First-principles data

r2SCAN predicts that La6Si2C (P2_1/c, No. 14) has an E_form of -0.47 eV atom⁻¹.
r2SCAN gives K2MgWO2(PO4)2 (P4_12_12, No. 92) a mean Bader charge on potassium atoms of 0.89 e, a mean Bader charge on magnesium atoms of 1.78 e, a mean Bader charge on tungsten atoms of 3.16 e, a mean Bader charge on phosphorus atoms of 3.88 e and a mean Bader charge on oxygen atoms of -1.45 e.
r2SCAN gives LaCu3Se3 (R-3, No. 148) a minimum Cu–Se interatomic distance of 2.43 Å and a minimum La–Se interatomic distance of 3.00 Å.
r2SCAN gives Sm4Mg7Ge6 (C2/m) an average atomic basin volume of samarium from Bader analysis of 21.2 Å3, an average atomic basin volume of magnesium from Bader analysis of 7.2 Å3 and an average atomic basin volume of germanium from Bader analysis of 40.8 Å3.
r2SCAN gives Rh2CuZn3 (Cmmm, No. 65) a bare Drude plasma energy of 4.81 eV, a smallest principal value of unscreened ħω_p of 4.45 eV, a lowest plasmon energy of 14.36 eV, a negative of the ratio of the real to the imaginary part of the permittivity at 633 nm of 0.17, a total solar absorptance of an opaque surface of 41 % and a visible light transmission (VLT) through a 10 nm film of 25 %.
r2SCAN predicts that MgZr6O12 (R-3, No. 148) has a Zr 4d PDOS at E_F (states/eV/Zr atom) of 0.52 and an O 2p PDOS at E_F (states/eV/O atom) of 0.038.
r2SCAN predicts that Ag6UF12 (R-3, No. 148) has an average atomic basin volume of silver from Bader analysis of 19.7 Å3, an average atomic basin volume of uranium from Bader analysis of 15.6 Å3 and an average atomic basin volume of fluorine from Bader analysis of 14.6 Å3.
r2SCAN gives SrCa2LaCo (P4/mmm) a bare Drude plasma energy of 2.39 eV, a smallest principal value of unscreened ħω_p of 2.05 eV, a lowest plasmon energy of 10.26 eV, a negative of the ratio of the real to the imaginary part of the permittivity at 633 nm of 0.28, a total solar absorptance of an opaque surface of 46 % and a visible light transmission (VLT) through a 10 nm film of 35 %.